crystal; system; theory; remark; result
amorphous Si3N4 with 4.3 NH2 and 4.3 NH per nm²; etch step (*N)3Si(NH2) + HCl(g) → (*N)3SiCl + NH3(g) (HCl replacing NH2), at the Si that starts bonded to N at 1.72, N at 1.75, N at 1.77 and N at 1.77 Å, whose 1.72 Å bond breaks, 1.16 nm² cell; HSE06-D3(BJ)//r2SCAN+rVV10 with a CCSD(T) cluster correction; "not checked against measurements; its edge-sharing tetrahedra may be unusually reactive; one patch of a glass that a learned potential made; one site of one small amorphous model; the surface is metastable, as it has a lower form"; "reaction energy (from the separated reactants to the separated products) -0.57 eV; reaction energy (from the separated reactants to the adsorbed products, before desorption) -0.98 eV; desorption energy of the gaseous product 0.42 eV"
HCO* → CH* + O* on Ir(100); -; RPBE//rev-vdW-DF2; not checked against measurements; reaction energy (each species adsorbed separately) -0.28 eV
the reaction Mo((CH3)3CN)2(N(CH3)2)2* → Mo((CH3)3CN)2(CH3NCH2)(N(CH3)2)* + H* on Mo(110) precovered with 14.3 Si per nm²; 1.75 nm² cell; RPBE//rev-vdW-DF2; "this method puts whole depositions too far uphill; an adsorbed state may be short-lived; the surface itself rearranges"; reaction energy (each species adsorbed separately) 0.29 eV
CHCCHCHO* → CHCCHCO* + H* on Rh(100); -; rev-vdW-DF2; not checked against measurements; reaction energy (each species adsorbed separately) 0.07 eV